Task: estimate the DFT (r2SCAN) result for Ni2 Y4 Zn5 (No. 10).
Answer: volume 20.0 Å³/atom

Q: What does DFT (r2SCAN) give for ScHfPdCu (F-43m)?
A: The volume is 17.5 Å³/atom.

Q: What does r²SCAN+U+rVV10 give for Ni1 O6 S2 (No. 146)?
A: The volume is 12.5 Å³/atom.

Task: estimate the r²SCAN+rVV10 result for C20H18S2 (No. 36).
Answer: volume 9.8 Å³/atom

Q: What does DFT (r2SCAN) give for Ni2 Pt8 Zn1 (No. 12)?
A: The volume is 14.4 Å³/atom.

Task: estimate the DFT (r2SCAN) result for Al1 Y3 (No. 59).
Answer: volume 27.5 Å³/atom

Q: What does DFT (r2SCAN) give for In1 Pd6 Sr12 (No. 204)?
A: The volume is 34.7 Å³/atom.

Task: estimate the r²SCAN+rVV10 result for As2 Au1 Ba2 Ni1 (No. 187).
Answer: volume 25.6 Å³/atom